Compound  Space group  Case  experiment  Theory  Remark  Surface energy per unit area [J m-2]
YCuIn(10-10) surface  P-62m, No. 189  12.9 Å thick  -  SG4  doubtful: it includes the strain energy of another functional's geometry  1.5
LuNbO4(001) surface  C2/m, No. 12  13.5 Å thick  -  DFT-r2SCAN  -  1.1
YbPdPb(10-10) surface  P-62m, No. 189  6.8 Å thick  -  DFT-r2SCAN  -  1.0
InAlAsSb(100) surface  Pmn2_1, No. 31  15.1 Å thick  -  DFT (LDA)  doubtful: it includes the strain energy of another functional's geometry  0.6
LaYPd2In4(010) surface  Amm2, No. 38  11.4 Å thick  -  MACE-MPA-0 (machine-learned potential)  -  0.9
Sr3As2  Immm  (010) surface, 11.9 Å film  -  TM  doubtful: it includes the strain energy of another functional's geometry  0.5
TaNbWMo3(001) surface  P2_1/m, No. 11  8.5 Å thick  -  DFT-PBEsol  -  3.6
Co2PdNi  P-6m2  (11-20) surface, 5.1 Å film  -  DFT-r2SCAN  -  2.0
HfNi6Si6(10-11) surface  P6/mmm, No. 191  11.1 Å thick  -  DFT-PBEsol  -  1.9
Pd2AuZn6(10-10) surface  P-62m, No. 189  6.4 Å thick  -  PET-OMAD-S (machine-learned potential)  -  1.3
Rh4Ni(001) surface  Immm, No. 71  6.6 Å thick  -  PET-OMat-S (machine-learned potential)  -  2.3
Ti2VCN2(110) surface  I4/mmm, No. 139  8.3 Å thick  -  DFT (LDA)  doubtful: it includes the strain energy of another functional's geometry  1.9
Y2Pd4Sn(10-11) surface  R-3m, No. 166  7.7 Å thick  -  DFT-r2SCAN  -  1.3
LaMnSbO6  P312  (11-20) surface, 10.2 Å film  -  vdW-DF-cx  doubtful: it includes the strain energy of another functional's geometry  1.5
Y2RhZn6(11-20) surface  P-3m1, No. 164  11.1 Å thick  -  DFT-PBEsol  -  1.4
AcZn2VN4  I-42m  (100) surface, 8.0 Å film  -  BEEF-vdW  doubtful: it includes the strain energy of another functional's geometry  1.3
CaY2Ru(110) surface  P4/mmm, No. 123  9.6 Å thick  -  rev-vdW-DF2  doubtful: it includes the strain energy of another functional's geometry  1.0
Zr2S(11-20) surface  P-3m1, No. 164  14.1 Å thick  -  DFT-r2SCAN  -  1.7
LaRhSiN(100) surface  P4/nmm, No. 129  5.9 Å thick  -  SevenNet-l3i5 (machine-learned potential)  -  1.2
SrHN(001) surface  Cmcm, No. 63  16.3 Å thick  -  optB88-vdW  doubtful: it includes the strain energy of another functional's geometry  0.5
BaMgAu2Zn  I-4m2  (100) surface, 6.5 Å film  -  DFT (LDA)  doubtful: it includes the strain energy of another functional's geometry  1.1
MnFe7(100) surface  I4/mmm, No. 139  9.9 Å thick  -  BEEF-vdW  doubtful: it includes the strain energy of another functional's geometry  2.6
ZnTe(100) surface  P4_2/mnm, No. 136  18.5 Å thick  ZnTe (F-43m): surface energy 0.56 J/m² ((110) face, fracture energy, fracture experiments)  DFT-r2SCAN  -  0.2
Cr2CoB2(101) surface  P4/mbm, No. 127  5.2 Å thick  -  DFT-r2SCAN  -  3.4